When barium aluminum plutonium oxide (Ba3Al2PuO8) in P-3m1 is calculated with r2SCAN+U, the Ba 5p PDOS per atom integrated over occupied states is 5.9, the Ba 5p-band center vs. VBM (occupied states) is -11.30 eV, the Al 3p PDOS per atom integrated over occupied states is 0.8, the Al 3p-band center vs. VBM (occupied states) is -3.15 eV, the Pu 6d PDOS per atom integrated over occupied states is 1.6 and the Pu 6d-band center vs. VBM (occupied states) is -3.57 eV.
We ran DFT (r2SCAN) on intermetallic MnRhCu2 in P4/mmm and found that its Drude plasma energy ħΩ_p is 4.67 eV, its square root of the mean-square Fermi velocity is 5.22 ×10⁵ m/s, its electrical resistivity times electron MFP is 12.5 ×10⁻¹⁶ Ω m², its ωp,min is 3.86 eV, its ωp,max is 5.03 eV and its product of resistivity and electron mean free path along the most favourable axis is 10.8 ×10⁻¹⁶ Ω m².